Calculated properties

When RuOF4 on Ru(0001) is calculated with detailed balance with unit sticking on rev-vdW-DF2 (remark: this method missed its lab check on binding energies), the log10 of the desorption rate constant in s⁻¹ at 200 °C is -31.1, the log10 of the desorption rate constant in s⁻¹ at 300 °C is -22.7 and the log10 of the desorption rate constant in s⁻¹ at 400 °C is -16.8.

We ran r²SCAN+rVV10 on the reaction Si-C + HF → Si-F + H-C of one molecule with one Si-C bond in hydrogen-free a-SiOC containing 9 at.% carbon (Si42C10O64 cell) (at one 1.89 Å bond picked as typical, with the attacked Si bonded to 2 O and 2 C, and the leaving C to 4 Si at angles of 82°, 112° and 120° to the bond, with the molecule beside it, before it reacts) (remark: the glass is a bond-switching model) and found that its QTAIM charge of the attacked Si center is 3.04 e, its net Bader charge on the departing C is -2.74 e, its Bader charge of the molecule-derived F is -0.79 e and its Bader effective charge of the H atom that undergoes transfer is 0.76 e.

When tetragonal Hf0.5Zr0.5O2 in P42/nmc with Al at 3.12% and Y at 3.12% of the cation sites and O vacancies at 1.56% of the O sites for charge neutrality (fully relaxed Hf15Zr15AlYO63 supercell, one special quasi-random structure) is calculated with r²SCAN+rVV10 (remark: not checked against measurements; the tetragonal cell is distorted, and is tetragonal only on average), the bulk modulus K (VRH) is 175 GPa and the arithmetic mean of the Voigt and Reuss shear moduli is 55 GPa.

We ran r2SCAN on an O atom (bonded to 1 In and 2 Ga; 3.34 Å from the defect) at an O vacancy holding one H (charge +1; as H on metal; the missing O was bonded to 1 In, 1 Ga and 1 Zn; nearest metals Ga at 1.8 Å, In at 2.3 Å, Zn at 2.6 Å, Ga at 3.3 Å and Zn at 3.5 Å) in a-InGaZnO (In:Ga:Zn = 2:1:1) (remark: not checked against measurements; a learned potential made the glass; without the cell's charged background, about 0.2 eV higher per unit of positive charge; with the core hole its sign may differ) and found that its initial-state O 1s core-level binding energy shift relative to the O average in the defect-free film is 0.46 eV and its initial-state oxygen 1s core-electron binding energy minus that of the same atom without the defect is 0.05 eV.